{"formula": "Janus monolayer of SnS-type SnGeSe₂ with the GeSe half above and the SnSe half below", "case": "uniform switching path, fixed lattice constants", "xc": "HSE06 on r²SCAN+rVV10 geometries", "remark": "not checked against measurements; not at this method's own saddle", "polarisation switching barrier [meV per 4-atom cell]": 275.40}
{"formula": "4H-silicon carbide", "case": "Mg_{Si}-Cᵢ, Si site with quasi-cubic stacking, spin magnetic moments of 1 μB in the +1 charge state and 0 μB in the 0 charge state, with the 0 state in a metastable atomic configuration", "xc": "HISS", "remark": "it has rearranged away from the named sites; such values missed their lab check", "emission linewidth at 0 K for electron capture by the +1 charge state [eV]": 0.42, "emission FWHM at 0 K for hole capture in charge state 0 [eV]": 0.53}
{"formula": "tetragonal diplatinum silicide", "sg": "I4/mmm", "case": "freestanding 1.22-nm-thick (112)-oriented thin film, at 300 K, for charge transport in the [111̄] direction in a slab of 6 atomic planes", "xc": "PBEsol + non-self-consistent spin-orbit coupling on rescaled r²SCAN geometries", "remark": "not checked against measurements", "ballistic conductance per unit width G/W [G₀/nm]": 7.69, "Sharvin conductance per unit cross section GSh/A [×10¹⁵ S/m²]": 0.489, "ballistic conductance per unit area relative to bulk": 0.646, "σ/σ_bulk (same constant τ)": 0.476}
{"formula": "unsupported 6-cation-layer ZrO₂ (001) slab cleaved from the monoclinic P21/c phase", "case": "unpassivated slab, 2×1 in-plane supercell, 1 Ce in place of Zr per 54 Å², dopants mid-slab", "xc": "one-shot HSE06 on r²SCAN+rVV10 orbitals and geometries", "remark": "not checked against measurements; the k-mesh can miss a band edge", "higher of the two faces' vacuum levels minus the valence band edge energy [eV]": 8.90, "depth of the valence band maximum below the lower of the two surface vacuum levels [eV]": 8.82, "EEA on the high-vacuum-level side of the film [eV]": 4.13, "E_vac − E_CBM on the side where the vacuum level is lower [eV]": 4.05, "calculated band gap (counting any surface states) [eV]": 4.77}